DFT results

mBEEF predicts that Bi<sub>Sc</sub> in ScHfZr<sub>2</sub>N (No. 10) (1 in 6) (remark: doubtful: it includes the strain energy of another functional's geometry) has a ΔE<sub>sub</sub> of -0.2 eV.

r2SCAN+SOC gives P substituting for Ge (site 4 of 8) in Sn3Ge8Si (P3m1) (1 in 24) (remark: doubtful) a ΔE<sub>sub</sub> of 0.1 eV.

PET-OMat-S (machine-learned potential) gives Pd<sub>Pt</sub> (site 1 of 3) in La<sub>2</sub>Pt<sub>4</sub>Al<sub>3</sub>Si (No. 115) (1 in 16) a ΔE<sub>sub</sub> of 0.4 eV.

hybrid DFT (HSE06) predicts that P substituting for C (next to 3 Ti and 3 Zr) in Zr2Ti2VC5 (R-3m) (1 in 20) has a ΔE<sub>sub</sub> of 0.6 eV.

optB86b-vdW predicts that Cd<sub>Pd</sub> in SrPdGe<sub>3</sub> (No. 107) (1 in 5) (remark: doubtful: it includes the strain energy of another functional's geometry) has a ΔE<sub>sub</sub> of 1.6 eV.

BLYP gives Ge substituting for Cd in rock-salt CdS (Fm-3m) (1 in 27) (remark: doubtful: it includes the strain energy of another functional's geometry) a ΔE<sub>sub</sub> of 0.3 eV.

hybrid DFT (HSE06) gives Pd<sub>Au</sub> (site 2 of 2) in Au (No. 12) (1 in 27) (remark: doubtful: it includes the strain energy of another functional's geometry) a ΔE<sub>sub</sub> of -0.5 eV.

r2SCAN+SOC gives As<sub>V</sub> in VCo<sub>3</sub> (No. 221) (1 in 8) a ΔE<sub>sub</sub> of 0.8 eV.

hybrid DFT (HSE06) predicts that Sn substituting for Bi (site 2 of 3) in Bi3SbTe6 (P21/m) (1 in 12) (remark: doubtful: it includes the strain energy of another functional's geometry) has a ΔE<sub>sub</sub> of 0.4 eV.

AM05 predicts that Ga<sub>Ir</sub> in A15 Mo<sub>3</sub>Ir (1 in 8) (remark: doubtful: it includes the strain energy of another functional's geometry) has a ΔE<sub>sub</sub> of -0.4 eV.

DFT (r2SCAN) gives Ag<sub>S</sub> in S (No. 154) (1 in 54) a ΔE<sub>sub</sub> of 0.7 eV.

rev-vdW-DF2 gives Sb<sub>Sn</sub> (site 1 of 3) in Sn<sub>5</sub>Te<sub>6</sub> (No. 12) (1 in 15) a ΔE<sub>sub</sub> of 0.2 eV.

hybrid DFT (HSE06) gives Pd<sub>Zn</sub> in ZnTe (No. 181) (1 in 12) (remark: doubtful: it includes the strain energy of another functional's geometry) a ΔE<sub>sub</sub> of 1.0 eV.

WC predicts that Te<sub>As</sub> (site 3 of 3) in Ga<sub>2</sub>AlAs<sub>3</sub> (No. 9) (1 in 24) (remark: doubtful: it includes the strain energy of another functional's geometry) has a ΔE<sub>sub</sub> of 0.9 eV.

r2SCAN+SOC predicts that Mo substituting for Ta in TaAu5 (Amm2) (1 in 6) (remark: doubtful: it includes the strain energy of another functional's geometry) has a ΔE<sub>sub</sub> of 0.8 eV.

MACE-MPA-0 (machine-learned potential) predicts that Cd substituting for Pd (next to 4 Hf and 8 Pd) in ScHfPd6 (P4/mmm) (1 in 24) has a ΔE<sub>sub</sub> of 1.2 eV.

hybrid DFT (HSE06) gives Ga<sub>Sn</sub> (site 1 of 2) in SrCaSn<sub>2</sub>Te<sub>4</sub> (No. 10) (1 in 8) (remark: doubtful: it includes the strain energy of another functional's geometry) a ΔE<sub>sub</sub> of 0.8 eV.

DFT (r2SCAN) gives Ag<sub>Cu</sub> in VCuGa<sub>2</sub> (No. 123) (1 in 8) a ΔE<sub>sub</sub> of 0.9 eV.

hybrid DFT (HSE06) gives Sn<sub>Ge</sub> in ZnGeAs<sub>2</sub> (No. 115) (1 in 8) a ΔE<sub>sub</sub> of -0.2 eV.

N12 gives Hf substituting for Ti (site 2 of 3) in Ti5MoCo4 (P4/mmm) (1 in 20) (remark: doubtful: it includes the strain energy of another functional's geometry) a ΔE<sub>sub</sub> of 0.0 eV.

DFT (LDA) gives Sb<sub>Pb</sub> in TiPdPb (No. 216) (1 in 8) (remark: doubtful: it includes the strain energy of another functional's geometry) a ΔE<sub>sub</sub> of -0.6 eV.

r2SCAN+D4 gives Sb<sub>Se</sub> (site 2 of 2) in SeS (No. 19) (1 in 16) (remark: doubtful: it includes the strain energy of another functional's geometry) a ΔE<sub>sub</sub> of 0.2 eV.

DFT (r2SCAN) predicts that Mn<sub>Mo</sub> (next to 2 Mo and 6 Ta) in TaMo<sub>2</sub> (No. 164) (1 in 24) has a ΔE<sub>sub</sub> of 0.7 eV.

r2SCAN+SOC gives Al<sub>Ga</sub> (10-fold site) in BaZn<sub>2</sub>Ga<sub>6</sub> (No. 123) (1 in 24) (remark: doubtful: it includes the strain energy of another functional's geometry) a ΔE<sub>sub</sub> of -0.1 eV.